Formula & Symmetry & System & Functional & Remark & Result \\
\hline
hydroxylated rutile SnO$_{2}$(110) with 4.7 terminal OH and 4.7 bridging OH per nm² & - & reaction OH* + NH3 → NH2* + H2O (surface group's replacement), 1.29 nm² simulation cell & r²SCAN+rVV10 & sensitive to the slab's thickness & ΔE$_{ZPE}$ of the intrinsic activation barrier (adsorbed state → TS) -0.10 eV; ZPE correction to the apparent activation barrier, measured from the separated reactants 0.01 eV; change in the pre-reaction adsorption energy on including ZPE 0.10 eV \\
α-aluminium oxide & R$\bar{3}$c & oxygen-site nitrogen paired with aluminum-site calcium, charge -1, spin 1/2, about C1 symmetry, nucleus: O with 3 Al at 1.81 to 1.93 Å and 1 Ca at 2.29 Å, 2.72 Å from the atom with the most spin & HSE06 & - & ¹⁷O A-tensor eigenvalue of smallest magnitude -1.85 MHz; ¹⁷O HFC principal value A$_{ii}$ (second largest in magnitude) -1.94 MHz; largest-magnitude principal value of the ¹⁷O hyperfine tensor -8.29 MHz; A$_{iso}$^core(¹⁷O) 1.39 MHz \\
amorphous phase of In-Ga-Zn-O with 2:1:3 cation stoichiometry & - & O atom (bonded to 1 In, 1 Ga and 2 Zn; 3.12 Å from the defect) at an O vacancy holding one H (charge -1; as H on metal; the missing O was bonded to 2 In and 2 Zn; nearest metals In at 2.2 Å, In at 2.3 Å, Zn at 2.4 Å, Ga at 2.9 Å and Zn at 3.0 Å) & HSE06 on r²SCAN geometries & such values missed their lab check; a learned potential made the glass; it may ionize in a larger cell; metals trap two of the electrons, and in HSE06 such forms are almost never as stable as charge +1 & ¹⁷O quadrupole coupling C_Q (eQV_zz/h) 3.22 MHz \\
α-quartz germanium oxide & - & germanium-site yttrium paired with germanium-site silicon, charge 0, spin 1/2, about C1 symmetry, nucleus: O with 1 Ge at 1.70 Å and 1 Y at 2.08 Å, 2.87 Å from the atom with the most spin & DD-PBE0 on HSE06 geometries & a lower, rearranged state exists & ¹⁷O isotropic hyperfine coupling constant -9.01 MHz; anisotropic part b of the ¹⁷O hyperfine interaction (A∥ = a$_{iso}$ + 2b) -5.35 MHz; ¹⁷O NQCC -5.99 MHz; spin-up minus spin-down electron count in the atom's Voronoi cell 0.029 electrons \\
the third transition state in the aqueous cleavage of the In-O bond of In(OH)2(H2O)-OZn(OH)(H2O)2 (a cluster model of an oxide of In, Ga, Zn or Sn, such as IGZO or ITO) by F⁻ & - & 3 further explicit waters, etchant at 1 mol/L, a path on which the metal first binds the new group; at this point: In-O breaks & ωB97M-V/SMD//B3LYP-D4 & - & Wiberg bond index of the In–O bond to the leaving group 0.06; partial charge on the central In from IAO population analysis 1.54 e; IAO charge on the leaving O -0.85 e \\
hydroxylated monoclinic HfO$_{2}$($\bar{1}$11) surface (2.3 terminal OH/nm², 2.3 bridging OH/nm²) & - & N atom (bonded to O and Co) of intact adsorbed Co(CO)3(NO), surface coverage 0.76 nm⁻² & r²SCAN ΔSCF on r²SCAN+rVV10 geometries & its lab check passed, but had no case like this; a bond of the surface opens & N 1s BE (vs. E$_{vac}$ of the adsorbate-free surface, one-point calibration to experiment) 405.60 eV \\
surface step NH$_{3}$* + I* ⟶ NH$_{2}$* + HI* on Mo$_{5}$Si$_{3}$(110) terminated by Si & - & - & rev-vdW-DF2 & - & nitrogen-hydrogen distance in the activated complex (bond being broken) 2.25 Å; transition-state H–I distance for the bond being formed 1.70 Å; magnitude of the imaginary frequency at the transition state in the rigid-slab approximation 350 cm^-1; net adsorbate charge at the transition state from Bader analysis -0.66 e; zero-point energy correction to the forward activation energy -0.19 eV \\
α-gallium(III) nitride & - & gallium-site magnesium paired with gallium-site beryllium, overall spin moment 1 μB when the defect charge is +1, 0 μB when it is 0 & r²SCAN + one-dimensional multiphonon theory with HSE06 coupling & one charge is never the lowest (negative U); the spin is unsure; one charge would lose its carrier to a band; from an extrapolated curve; such values missed their lab check badly, and real capture can be far faster & direct nonradiative multiphonon hole capture cross section at T = 300 K, initial charge state 0 2.4e-20 cm² \\
IM2 (aqueous Si–Ge cleavage by NH$_{2}$O⁻, Si(GeH$_{3}$)$_{2}$(OH)-GeH$_{3}$ cluster model of SiGe) & - & 3 further explicit waters, etchant at 1 mol/L, associative path; at this point: with the bond broken and a new group on the center & ωB97M-V/SMD//B3LYP-D4 & - & partial charge on the central Si from IAO population analysis 1.07 e; IAO charge on the leaving Ge -0.36 e \\
surface reaction HCN_ads → CN_ads + H_ads on single-crystal Rh(100) & - & - & optB88-vdW//rev-vdW-DF2 & the same calculation in rev-vdW-DF2 missed its lab check & transition-state energy relative to the adsorbed reactant 0.67 eV; E$_{a}$,app (from the gas-phase reactant) -1.40 eV \\
polar o-HfO$_{2}$ co-doped on the cation sublattice with La (6.25%) and Ta (6.25%) & - & ε = 0% (biaxial), (001) film, Hf$_{28}$La$_{2}$Ta$_{2}$O$_{64}$ SQS supercell, uniform P reversal along the tetragonal-mediated path & PBEsol & the same calculation in r2SCAN+rVV10 missed its lab check; the tetragonal structure is distorted; real films switch at far lower fields & ideal coercive field from the steepest point of the switching energy profile, forward 12.8 MV/cm; theoretical intrinsic coercivity from the steepest slope of the polarization-reversal path, backward 14.4 MV/cm \\
an extra Sn atom in amorphous Ta3N5 & - & charge +4, mean over cells & PBEsol on r²SCAN geometries & not checked against measurements; a learned potential made the glass & barrier to diffuse 10 Å from its lowest-energy site 4.78 eV \\